Calculated properties

At the SevenNet-l3i5+D3(BJ) (machine-learned potential) level, NaScPb₂O₆ (R3) shows a VRH shear modulus G of 48.06 GPa, an E_Hill of 125.0 GPa, a stiffness matrix element C11 of 183.6 GPa, a stiffness matrix element C12 of 87.81 GPa, a stiffness matrix element C13 of 66.95 GPa and a stiffness matrix element C33 of 144.4 GPa.
At the PBEsol+D3(BJ) level, RbNa2Cu3P2 (R-3m) (remark: doubtful: the gap is so narrow that the bands may be inverted) shows an electron effective mass m* of 0.09 m0.
According to SevenNet-0 (machine-learned potential), LaCdIn2Al4 (P4/mmm) (-1.5% uniaxial strain along [110]) (remark: doubtful: it relaxed to a cell whose proportions differ from the given one's by over 8%) has a strain energy of -1.109 meV per atom and a σ (uniaxial, tension positive) of 0.949 GPa.
According to r2SCAN meta-GGA, Mg₇CuO₈ (R3̄m) (at a pressure of 10 GPa) has a lattice parameter a of 2.919 Å, a lattice parameter c of 57.16 Å, a mass density of 4.272 g/cm3, a mean NN distance of 2.059 Å, a shortest O–neighbor distance in the first coordination shell of 2.041 Å and a distance from O to its farthest first-shell neighbor of 2.091 Å.
According to GGA-PBEsol, V₂IrCo (R3̄m) (remark: not the ground state) has a net magnetization of 0.0 μB per atom.
According to r2SCAN meta-GGA, Ni2BC (Pm) has a mean atomic volume of 8 Å³ per atom.
At the TASK level, Au2HgSiS2Se2 (Fmm2) shows an orientationally averaged effective hole mass (harmonic average) of 0.145 m0.
According to PBEsol+SOC, ScCuF₆ (R3̄m) has a net magnetization of 0.2 μB per atom.
According to GGA-PBEsol, CsKSnF6 (P312) has a mean atomic volume of 22 Å³ per atom.
According to HSE06 hybrid DFT, PuSe (Pm-3m) has a density of states within about 0.2 eV of the Fermi energy of 0.424 states/eV per atom, a spin polarization near the Fermi level of 100 % and a largest atomic spin magnetic moment of 5.472 μB.
At the r2SCAN meta-GGA level, Pt₄Cu₃ (R3) shows a mean atomic volume of 14 Å³ per atom.
At the GGA-PBEsol level, Ge₄SSeTe₂ (P4̄m2) shows a mean atomic volume of 25 Å³ per atom.